Calculated properties

Crystal, Space group, System, Theory, E_vac − E_CBM [eV], experimental value
fergusonite gadolinium orthotantalate(010) surface, C2/c, "terminated by 2 O over Gd, from the bulk band edges", r²SCAN, 3.10, -
tetragonal SnMgAg2S4(001) surface, P-42m, "terminated by a half-occupied layer of Ag over 2 S, from the bulk band edges", r²SCAN, 4.46, -
cubic Y4C3(110) surface, I-43d, "terminated by a half-occupied layer of Y over Y, from the bulk band edges", r²SCAN, 2.41, -
MgAlON, Pca21, "(110) surface, ending in O over Mg, from the bulk band edges", r²SCAN, 1.21, -
rhombohedral CaFe2Sb2P6O24(0001) surface, R-3, "terminated by Fe over 3 O, from the bulk band edges", HSE06, 4.88, -
cubic SnNiTh(111) surface, F-43m, "terminated by Sn over Ni, from the bulk band edges", r²SCAN, 4.19, -
B-vanadia(111) surface, C2/c, "terminated by O over O and O, from the bulk band edges", r²SCAN, 6.29, V2O5 (Pmmn): electron affinity 6.46 eV
tetragonal SnIn2ZnAs4(101) surface, I-42m, "terminated by a half-occupied layer of Zn over As, from the bulk band edges", r2SCAN+rVV10, 4.78, -